DFT results

monoclinic VMo<sub>2</sub>S<sub>4</sub> [C2/m]; WC; density of electronic states g(E) within roughly 0.2 eV on either side of the Fermi level: 0.505 states/eV per atom; spin polarisation in the vicinity of the Fermi level: 0.75 %; largest on-site spin moment: 1.778 μB
HfZrTiO6 [P3m1]; GGA-PBEsol; computed band gap E<sub>g</sub>: 1.89 eV
tetragonal Sc<sub>4</sub>Hf<sub>2</sub>TlIn [P4/mmm], +1.5% (001) biaxial strain; TM; density of electronic states g(E) within roughly 0.4 eV on either side of the Fermi level: 1.011 states/eV per atom
trigonal copper(II) hexafluorozirconate [P-3]; HSE; net spin moment: 0.12 μ_B/atom
phi-AgIn2 [I4/mcm], +1.5% uniaxial strain along [001], other dimensions held; HISS (remark: doubtful: the k-mesh, or the interpolation on it, may be too coarse); ΔE vs. the undeformed cell: 1.375 meV per atom; uniaxial stress (tension positive): 1.027 GPa
trigonal MgCuZn<sub>4</sub>O<sub>6</sub> [P3]; GGA-PBEsol; net spin moment: 0.08 μ_B/atom
monoclinic Cs<sub>4</sub>PtO<sub>4</sub> [C2/m], -1.5% (001) biaxial strain; GGA-PBEsol; density of electronic states g(E) within roughly 0.2 eV on either side of the Fermi level: 1.188 states/eV per atom; ΔE vs. the undeformed cell: 2.414 meV per atom; average in-plane stress (σ<sub>xx</sub> + σ<sub>yy</sub>)/2 (tensile > 0): -1.101 GPa
Al2Cu3 [R-3m]; HSEsol; density of electronic states g(E) within roughly 0.2 eV on either side of the Fermi level: 0.220 states/eV per atom
Ag15P4S16Cl3 [I-43d], -1.5% biaxial strain in the (110) plane; PET-OMAD-S (machine-learned potential) (remark: doubtful: the cells may differ in a second way, such as a distortion that only some of them made, so their differences needn't come from the stated change); ΔE vs. the undeformed cell: 0.420 meV per atom; average in-plane stress (σ<sub>xx</sub> + σ<sub>yy</sub>)/2 (tensile > 0): -0.413 GPa
monoclinic C<sub>10</sub>H<sub>10</sub>Br<sub>2</sub>N<sub>2</sub>Pd [C2/m]; r2SCAN+rVV10; atomic volume: 11.7 A^3/atom
tetragonal Ca<sub>2</sub>HfTiO<sub>6</sub> [I4/m]; QSGW; computed direct gap E<sub>g</sub>,dir: 5.901 eV
trigonal Ga<sub>3</sub>In<sub>2</sub>SbN<sub>3</sub>As<sub>3</sub> [P31m]; r²SCAN; atomic volume: 19.3 A^3/atom
KMnCl3 [Pm-3m], -3% biaxial strain in the (111) plane; HISS; largest on-site spin moment: 4.587 μB; ΔE vs. the undeformed cell: 9.141 meV per atom; average in-plane stress (σ<sub>xx</sub> + σ<sub>yy</sub>)/2 (tensile > 0): -1.976 GPa [measured: unstrained KMnCl3 (orthorhombic, Pnma): ordered moment = 3.78 μB (for Mn, 1.4 K)]
monoclinic MgZnBiSbN<sub>4</sub> [Pc], -1% (001) biaxial strain; DSH; computed band gap E<sub>g</sub>: 1.66 eV
monoclinic CeAs<sub>5</sub> [P2<sub>1</sub>/m], at p = 3 GPa; GGA-PBEsol; unit-cell parameter a: 4.643 Å; unit cell dimension b: 10.01 Å; unit-cell parameter c: 5.727 Å; theoretical density: 6.915 g/cm3; mean nearest-neighbour (NN) spacing: 2.532 Å; shortest bond length from Ce to its first coordination sphere: 2.859 Å
monoclinic Ba<sub>2</sub>Mg<sub>2</sub>PBiO [Cm]; GGA-PBEsol; atomic volume: 25.5 A^3/atom
triclinic Sn<sub>4</sub>SbAs<sub>2</sub> [P1]; GGA-PBEsol; ΔH<sub>f</sub>: 0.02 eV atom⁻¹
Hf2Co [I4/mcm]; r²SCAN; density of electronic states g(E) within roughly 0.2 eV on either side of the Fermi level: 0.936 states/eV per atom; G<sub>VRH</sub>: 36.37 GPa; Young's modulus (Voigt–Reuss–Hill average): 100.5 GPa; C11: 197.2 GPa; C12: 172.3 GPa; C13: 75.27 GPa
Y2SnTe4 [P1], Cm order; PET-OMAD-S (machine-learned potential); atomic volume: 33.5 A^3/atom
tetragonal LuNiGa<sub>5</sub> [P4/mmm], +3% (001) biaxial strain; PET-MAD-S 1.6 (machine-learned potential); ΔE vs. the undeformed cell: 12.89 meV per atom; average in-plane stress (σ<sub>xx</sub> + σ<sub>yy</sub>)/2 (tensile > 0): 3.970 GPa
Y2Ni2O7 [Fd-3m]; HSE; atomic volume: 10.6 A^3/atom
Pd3Zn [Cmmm], on the lattice of Pd3Au; GGA-PBEsol; isotropic aggregate V<sub>S</sub>: 2.052 km/s; elastic Debye temperature θ<sub>D</sub>: 277.5 K
Rb2CaH4 [I4/mmm]; HSE (remark: doubtful: it includes the strain energy of another functional's geometry); ΔH<sub>f</sub>: -0.36 eV atom⁻¹
cubic Sr<sub>6</sub>TaO<sub>8</sub> [Fm-3m]; SOGGA; ΔH<sub>f</sub>: -2.77 eV atom⁻¹